optB88-vdW//r2SCAN+rVV10 predicts that the reaction O-H* + Ru(tmm)(CO)3 → O-Ru(CO)3(tmm·H)* (Ru(tmm)(CO)3 = tricarbonyl(trimethylenemethane)ruthenium) on aminated monoclinic HfO2(001), with 3.8 bridging NH2 and 3.8 bridging OH per nm² (1.06 nm² cell) (remark: r2SCAN+rVV10 missed its lab check on barriers; a lower path may exist; a lower, reacted state exists; crowded by its periodic images; the slab has a lower form) has a ΔE‡ (from the adsorbed state) of 2.47 eV.

optB88-vdW//r2SCAN+rVV10 gives the reaction [C4H9S]* + Mo(CO)6 → [C4H9S]Mo(CO)5* + CO at a full inhibitor layer of butanethiol (bound by BuSH → C4H9S* + ½ H2; 5.6 per nm²) on TiN(100) (clean surface) (lateral cell area: 1.78 nm²) (remark: not checked against measurements; from a constrained structure, not a true saddle; its electronic state is in doubt; the reference layer relaxed to a lower form) a ΔE‡ (from the adsorbed state) of 5.21 eV.

rev-vdW-DF2//r2SCAN+rVV10 predicts that the reaction O-H* + Y(MeCp)3 → O-Y(MeCp)2* + MeCpH (Y(MeCp)3 = tris(methylcyclopentadienyl)yttrium) on amorphous SiO2 with 4.1 OH/nm² (lateral cell area: 1.45 nm²) (remark: r2SCAN+rVV10 missed its lab check on barriers; one patch of a glass that a learned potential made; the slab has a lower form) has a ΔE‡ (from the adsorbed state) of 0.51 eV and a TS energy relative to separated reactants of -0.75 eV.

optB88-vdW//r2SCAN+rVV10 predicts that the reaction Si-H* + HfCl4 → Si-Cl* + HfHCl3 on H-terminated Si(110) (one H per top-layer Si atom) (lateral cell area: 1.25 nm²) (remark: r2SCAN+rVV10 missed its lab check on barriers) has a ΔE‡ (from the adsorbed state) of 1.36 eV and a TS energy relative to separated reactants of 0.87 eV.

optB88-vdW//r2SCAN+rVV10 gives the reaction O-[C3H9Si]* + MoO2(acac)2 → O-MoO(acac)2(O[C3H9Si])* (MoO2(acac)2 = bis(acetylacetonato)dioxomolybdenum) at a full inhibitor layer of (dimethylamino)trimethylsilane (bound by SiMe3(NMe2) + H* → SiC3H9* + C2H7N; 2.7 per nm²), less one molecule per cell, on amorphous Al2O3 with 7.2 OH/nm² (lateral cell area: 1.11 nm²) (remark: not checked against measurements; an unconfirmed saddle; crowded by its periodic images; one patch of a glass that a learned potential made; the slab has a lower form) a ΔE‡ (from the adsorbed state) of 2.51 eV.

ωB97M-V//r2SCAN+rVV10 predicts that the reaction N-H* + CCTBA → N-Co2(CO)6(C6H10·H)* (with further changes of bonds; CCTBA = dicobalt hexacarbonyl tert-butylacetylene) on amorphous Si3N4 with 4.3 NH2 and 4.3 NH per nm² (1.16 nm² cell) (remark: r2SCAN+rVV10 missed its lab check on barriers; a higher saddle may lie on the way; a lower path may exist; a lower, reacted state exists; its edge-sharing tetrahedra may be unusually reactive; its electronic state is in doubt; one patch of a glass that a learned potential made; the slab has a lower form) has a ΔE‡ (from the adsorbed state) of 2.29 eV.

optB88-vdW//r2SCAN+rVV10 predicts that the reaction MoCl5 → MoCl4* + Cl* at a full inhibitor layer of (dimethylamino)trimethylsilane (bound by SiMe3(NMe2) → SiC5H14N* + ½ H2; 0.9 per nm²) on clean NiSi(010) (Pnma setting, b the shortest axis) (lateral cell area: 1.13 nm²) (remark: not checked against measurements; an unconfirmed saddle; the slab has a lower form) has a ΔE‡ (from the adsorbed state) of 0.23 eV.